r2SCAN meta-GGA run on bcc Ta(110) / MnP-type NiSi(010) junction, stacking from bottom to top, 11:3 coincidence cell, strain ≤ 0.8%, close-packed rows rotated by 7° from one crystal to the next (remark: an idealized interface; a lower structure may exist) finished: net charge per unit area of the bottom Ta from Bader analysis = 5.4 e/nm², Bader net charge per unit area, upper NiSi = -5.4 e/nm²